First-principles data

compound	symmetry	system	functional	remark	result
Cd4SnS5	I4/mmm	-	optB88-vdW	-	density of states within about 0.4 eV of the Fermi level 0.106 states/eV per atom
Mo7Cr	R-3m	substitutional Cu on the Cr site (Cu_Cr), 1 of 4 replaced	HSE03	-	density of states within about 0.4 eV of the Fermi level 0.514 states/eV per atom
Nb3V2C2N3	P3m1	neutral Nb vacancy (site 3 of 3), 40-atom cell	HSE	-	density of states within about 0.4 eV of the Fermi level 0.297 states/eV per atom
Mn5Si3-type Y5Si3	-	substitutional Lu on the Y site (Lu_Y) (15-fold site), 1 of 20 replaced	r²SCAN	-	density of states within about 0.4 eV of the Fermi level 0.557 states/eV per atom
CaZn2	P63/mmc	neutral Zn vacancy (V_Zn) (12-fold site), supercell of 36 atoms	vdW-DF2	-	density of states within about 0.4 eV of the Fermi level 0.500 states/eV per atom
Mn	I-43m	vanadium substitutional (site 1 of 4), 1 of 29 replaced	GGA-PBEsol	doubtful	density of states within about 0.4 eV of the Fermi level 1.274 states/eV per atom; net spin moment of the cell 3.082 μB; largest spin moment on one atom 1.217 μB
Ba2CaLa3Ge3Sn3	C2	-	GGA-PBEsol	-	density of states within about 0.4 eV of the Fermi level 0.716 states/eV per atom; energy of mixing from CaLaGeSn and BaLaGeSn in the Amm2 structure 12.15 meV/atom
Ni3Si	Pm-3m	Be substituting for Si, 1 in 8	r²SCAN	-	density of states within about 0.4 eV of the Fermi level 0.711 states/eV per atom
YRhPtSi2	I-4m2	neutral antisite Rh on the Pt sublattice (Rh_Pt), supercell of 25 atoms	r²SCAN	-	density of states within about 0.4 eV of the Fermi level 0.475 states/eV per atom
CaPt2AlGe	P4/nmm	-	HSE	-	density of states within about 0.4 eV of the Fermi level 0.445 states/eV per atom
La3Pd2NiSn3	P31m	Sb substituting for Sn, 1 in 9	HISS	-	density of states within about 0.4 eV of the Fermi level 0.317 states/eV per atom
Au5Sn	R32	Na substituting for Sn, 1 in 4	r²SCAN	doubtful	density of states within about 0.4 eV of the Fermi level 0.311 states/eV per atom
epsilon-TaN	P-62m	-	GGA-PBEsol	-	density of states within about 0.4 eV of the Fermi level 0.115 states/eV per atom
Mg2Pt3Ga2	R-3m	neutral antisite Pt on the Mg sublattice (Pt_Mg), supercell of 28 atoms	GGA-PBEsol	-	density of states within about 0.4 eV of the Fermi level 0.313 states/eV per atom
W2Mo4RuIr	Pmmm	-	TPSS	-	density of states within about 0.4 eV of the Fermi level 1.056 states/eV per atom
SnGe8C	Cm	In substituting for Ge (site 4 of 8), 1 in 24	optPBE-vdW	-	density of states within about 0.4 eV of the Fermi level 0.156 states/eV per atom
Au7Bi	Fm-3m	Sn substituting for Bi, 1 in 4	HSE	-	density of states within about 0.4 eV of the Fermi level 0.280 states/eV per atom
SnSi5C3Ge3	Pmm2	neutral antisite Sn on the Si sublattice (Sn_Si) (site 4 of 5), supercell of 48 atoms	HSEsol	-	density of states within about 0.4 eV of the Fermi level 0.052 states/eV per atom
Ti2SiMoC4	P3m1	Ga substituting for Si (site 1 of 2), 1 in 6	DFT-LDA	-	density of states within about 0.4 eV of the Fermi level 0.392 states/eV per atom
HfCr3	C2/m	-	GGA-PBEsol	-	density of states within about 0.4 eV of the Fermi level 0.810 states/eV per atom
Pd6NiAu2Sn6	P3m1	substitutional Ga on the Sn site (Ga_Sn) (site 4 of 6), 1 of 18 replaced	GGA-PBEsol	-	density of states within about 0.4 eV of the Fermi level 0.407 states/eV per atom
L12 AuCu3	Pm-3m	substitutional Ta on the Cu site (Ta_Cu), 1 of 24 replaced	GGA-PBEsol	-	density of states within about 0.4 eV of the Fermi level 0.383 states/eV per atom
Pt3S2Se2Te2	C2/m	neutral native Pt interstitial (Pt_i), supercell of 27 atoms	optB88-vdW	-	density of states within about 0.4 eV of the Fermi level 0.296 states/eV per atom
Y4AlCl5	P-1	-	DFT-LDA	-	density of states within about 0.4 eV of the Fermi level 0.394 states/eV per atom